DFT results

rev-vdW-DF2 run on MeOH adsorbed on Ru(0001), with a quarter layer of O in hcp hollows (2×2), coverage 0.99 per nm², intact finished: d_min(O_ads-Ru_surf) = 2.23 Å
B3LYP-D4/C-PCM run on second transition state in the aqueous cleavage of the Ge-O bond of Ge(OH)3-OSiH3 (a cluster model of SiGe's oxide) by water (helped by NH3), 3 further explicit waters, etchant at 1 mol/L, associative path; at this point: Ge-O breaks finished: r(Ge–O_leaving) = 2.543 Å, imaginary frequency magnitude = 75 cm^-1
ωB97M(2)//PBE0-D3(BJ) run on gas-phase reaction Li(dmamp) → Li + dmamp, dmamp: 1-dimethylamino-2-methyl-2-propoxo (remark: not checked against measurements) finished: bond dissociation enthalpy at 298 K = 412.3 kJ/mol
one-shot HSE06 on r2SCAN+rVV10 orbitals and geometries run on antipolar Pbca HfO₂ (001) slab in vacuum (6 cation layers), indexing cell 10.0 × 5.2 × 5.0 Å, biaxial strain: -3%, adsorbates: none (remark: this method missed its lab check; the k-mesh can miss a band edge) finished: ionization energy (IE) from the bulk VBM to the mean vacuum level of the two faces = 8.11 eV
r2SCAN + a Boltzmann size-effect model run on Ru₂Sc (space group P6₃/mmc), (0001)-oriented single crystal, current direction [11-20], completely diffuse boundary scattering at the surfaces (remark: not checked against measurements; its bulk resistivity comes from a calculation that missed its lab check) finished: 295 K resistivity of a 5 nm-thick film = 85.4 μΩ·cm, 295 K resistivity of a 10 nm-thick film = 79.5 μΩ·cm, 295 K resistivity of a 20 nm-thick film = 76.8 μΩ·cm
r2SCAN+rVV10 run on fluorinated ZnO(10-10) in the wurtzite structure, 11.9×10¹⁴ F/cm², reaction Zn* + F* + SiBr4(g) → ZnBr* + SiFBr3(g) at a top Zn atom (originally bonded to 4 F and 1 O), cell area 1.34 nm² (remark: not checked against measurements; the surface is metastable, as it has a lower form) finished: ΔE_rxn for the ligand-uptake step = -1.32 eV
ωB97M-V//ωB97X-D3(BJ) run on loss of H⁻ from gaseous AlH(NH₂)⁻ to give Al(NH₂) (remark: not checked against measurements) finished: dissociation energy at 0 K = 1.86 eV
B2GP-PLYP-D3(BJ)//ωB97X-D3(BJ) run on gaseous TeHMe, name: hydrido(methyl)tellurium (remark: not checked against measurements; the ion is at best metastable) finished: EA (adiabatic, anion made up of loosely associated fragments) = -0.11 eV, VDE (anion optimizes to a loose complex of fragments) = 2.02 eV